Simulation summary

zinc-blende CdS [F-43m], (001) biaxial strain, ε = +1.5% / PET-OMAD-S (machine-learned potential) (remark: doubtful) / mean lattice thermal conductivity at 300 K: 17.94 W/(m K) / lattice thermal conductivity across the c axis at 300 K: 18.37 W/(m K) / lattice thermal conductivity along the c axis at 300 K: 17.08 W/(m K) / mean lattice thermal conductivity at 300 K with a single isotope of each element: 18.94 W/(m K); vs experiment: CdS (phase not stated): thermal conductivity = 20 W/(m K) (along c, 300 K, impurities at least 1e16 cm-3); unstrained CdS (greenockite, P63mc): thermal conductivity = 14 W/(m K) (in the basal plane); unstrained CdS (wurtzite, P63mc): thermal conductivity = 0.16 W/(cm K) (298 K)